{"compound": "ligand redistribution BBr3(g) + Zn(C2H5)2(g) → BBr2CH2CH3(g) + Zn(C2H5)Br(g)", "method": "CCSD(T)//ωB97X-D3(BJ)", "remark": "not checked against measurements", "reaction enthalpy at 298 K [kJ/mol]": -133.8}
{"compound": "the gas-phase ligand exchange CoCl2 + Al(CH3)3 → Co(CH3)Cl + Al(CH3)2Cl", "method": "ωB97M-V//ωB97X-D3(BJ)", "remark": "not checked against measurements", "reaction enthalpy at 298 K [kJ/mol]": -5.2, "Gibbs energy of reaction at 100 °C and 1 bar [kJ/mol]": -11.0, "Gibbs energy of reaction at 200 °C and 1 bar [kJ/mol]": -12.9, "Gibbs energy of reaction at 300 °C and 1 bar [kJ/mol]": -14.9, "Gibbs energy of reaction at 400 °C and 1 bar [kJ/mol]": -16.9}
{"compound": "gas-phase ligand exchange WH2Cp2 + Al(CH3)3 → WH(CH3)Cp2 + AlH(CH3)2", "method": "PBE0-D3(BJ)//ωB97X-D3(BJ)", "remark": "not checked against measurements", "reaction enthalpy at 298 K [kJ/mol]": 80.0}
{"compound": "gas-phase reaction AlH2(CH3) → AlH2 + CH3", "method": "RPBE//PBE0-D3(BJ)", "remark": "not checked against measurements", "reaction enthalpy at 298 K [kJ/mol]": 308.8}